Task: estimate the r2SCAN meta-GGA result for orthorhombic HfO8Sn3 in Cmmm, no. 65.
Answer: V/N 12.2 A^3/atom

Task: estimate the r2SCAN meta-GGA result for cubic CuN8NbTi6 in Fm-3m, no. 225.
Answer: formation energy from the elements -1.51 eV per atom

Q: What does r2SCAN meta-GGA give for LiNi2O4 in Fd-3m?
A: The ρλ is 23.8 10⁻¹⁶ Ω m², the resistivity times electron mean free path along the axis where the product is smallest is 23.8 10⁻¹⁶ Ω m², the ρ × λ (worst-case axis) is 23.8 10⁻¹⁶ Ω m² and the current spin polarisation (positive for majority spin) is 0.00 %.

Task: estimate the r2SCAN meta-GGA result for cubic V3W in Pm-3n, no. 223.
Answer: compression modulus 219 GPa

Q: What does r²SCAN+rVV10 with independent particles and HSE06's gap give for rhombohedral KPrS2 in R-3m, no. 166?
A: The Abbe number is 13.7, the difference in optical absorption threshold between polarizations is 0.03 eV, the IPA optical dielectric constant is 4.70, the theoretical maximum solar cell efficiency for a film 500 nm thick is 0.7 % and the abs. coeff. (589 nm) is 0.00 per μm.

Q: What does r2SCAN meta-GGA give for PbLaBi3Si3O13 in P63?
A: The volumetric mass density is 7.02 g/cm3, the E_compound − E_competing phases is 12 meV per atom and the crystal binding energy relative to isolated atoms is 5.46 eV per atom.

Task: estimate the r2SCAN meta-GGA result for Ni5Cu2Be5Zn2 in P4mm.
Answer: magnetic moment 0.01 Bohr magnetons per atom

Task: estimate the r2SCAN meta-GGA result for 4H-AlN in P63mc.
Answer: volumetric mass density 3.27 g/cm3, E_compound − E_competing phases 13 meV per atom and crystal binding energy relative to isolated atoms 5.81 eV per atom
In the lab, AlN (point group 6mm, P63mc) shows a density of 3.26 g/cm³. In the lab, AlN (wurtzite, P63mc) shows a cohesive energy of 5.835 eV per atom.

Task: estimate the r²SCAN+rVV10 result for orthorhombic ordered Mg0.5Cd2.5As2 in Pbca, no. 61.
Answer: volumetric mass density 5.87 g/cm3, E_compound − E_competing phases 14 meV per atom and crystal binding energy relative to isolated atoms 2.31 eV per atom

Task: estimate the r2SCAN meta-GGA result for hexagonal close-packed Zr.
Answer: magnetic moment 0.00 Bohr magnetons per atom

Task: estimate the r²SCAN+rVV10 result for a (021)-oriented monoclinic ordered NaIn0.5Al0.5Sn2 surface in Cc, no. 9 (remark: may be polar).
Answer: surface formation energy 0.71 J m⁻²

Q: What does r2SCAN meta-GGA give for rhombohedral C3OTi4 in R-3m, no. 166?
A: The volumetric mass density is 5.00 g/cm3, the E_compound − E_competing phases is 31 meV per atom, the crystal binding energy relative to isolated atoms is 7.02 eV per atom and the DOS at the Fermi level is 0.34 per eV per atom.